DFT results

We ran r2SCAN+rVV10 on the etch step (*Si)2(*SiF)Si• + SF4(g) → (*Si)2(*SiF)SiF + SF3(g) (the dangling bond taking F from SF4) on Si(100)-(2×1):F with one F per dimer atom (1.18 nm² cell) (remark: not checked against measurements; a structure isn't fully relaxed) and found that its ΔE (separated reactants → separated products) is -1.63 eV and its energy required to desorb the volatile reaction product is 0.20 eV. We ran optB88-vdW//rev-vdW-DF2 on the Ir(111) surface reaction Ir(cyclo[C(CHCH3)CHCHCHCH])* → Ir* + cyclo[C(CHCH3)CHCHCHCH]* in the presence of 3.9 N per nm² (1.03 nm² cell) (remark: this method puts whole depositions too far uphill) and found that its reaction energy at infinite separation of the adsorbed species is 0.38 eV. We ran PBE0-D3(BJ) on r2SCAN+rVV10 geometries on the reaction La-O + HBr → La-Br + H-O of one molecule with one La-O bond in amorphous La2O3 network (at one 2.46 Å bond picked as typical, with the attacked La bonded to 7 O, and the leaving O to 4 La at angles of 104°, 106° and 135° to the bond) (remark: the same calculation in r2SCAN+rVV10 missed its lab check on reaction energies; a learned potential made the glass; other bonds change too; the search is unsure in glasses with a metal; the molecule falls apart with no barrier; the attacked bond doesn't fully break; includes a lasting rearrangement of the glass) and found that its reaction energy relative to the gas-phase molecule and the pristine glass (negative = exothermic) is -1.61 eV. We ran rev-vdW-DF2 on the reaction HF* → F* + H* on Si-terminated tetragonal MoSi2(112) precovered with 9.7 F per nm² (1.24 nm² cell) (remark: not checked against measurements; the surface itself rearranges; may include a further rebuilding of the surface) and found that its reaction energy at infinite separation of the adsorbed species is -0.71 eV. We ran PBE0-D3(BJ) on r2SCAN+rVV10 geometries on the reaction Al-O + HF → Al-F + H-O of one molecule with one Al-O bond in amorphous LaAlO3 network (at one 1.78 Å bond picked for a low transition state, with the attacked Al bonded to 4 O, and the leaving O to 3 Al and 1 La at angles of 91°, 92° and 175° to the bond) (remark: the same calculation in r2SCAN+rVV10 missed its lab check on reaction energies; a learned potential made the glass; other bonds change too; the search is unsure in glasses with a metal; the molecule falls apart with no barrier; the attacked bond doesn't fully break) and found that its reaction energy relative to the gas-phase molecule and the pristine glass (negative = exothermic) is -1.54 eV. When the ligand transfer F* + Al(CH3)3 → CH3* + AlF(CH3)2, which hands CH3 to a top Al atom (originally bonded to 6 F; already with 1 CH3 in place of as many F) on α-AlF3(01-12), six-coordinated site (1.92 nm² cell) is calculated with r2SCAN+rVV10 (remark: not checked against measurements; the ligand ends on another atom), the ΔE_rxn (separated reactants → separated products) is 0.76 eV. When the reaction Rh(MeCp)* + H* → Rh* + MeCpH* on Rh(100) (MeCpH: 1-methylcyclopentadiene) is calculated with rev-vdW-DF2 (remark: this method puts whole depositions too far uphill; a ligand is bound by another atom than usual; an adsorbate's ring lies on the surface, and has nearly left its metal), the reaction energy at infinite separation of the adsorbed species is 0.58 eV. When the reaction Si-O + H2 → Si-H + H-O of one molecule with one Si-O bond in glassy SiO2 of low density (lowest found in a search over such bonds) is calculated with rev-vdW-DF2 on r2SCAN+rVV10 geometries (remark: the same calculation in r2SCAN+rVV10 missed its lab check on reaction energies; the glass is a bond-switching model), the reaction energy relative to the gas-phase molecule and the pristine glass (negative = exothermic) is 0.55 eV.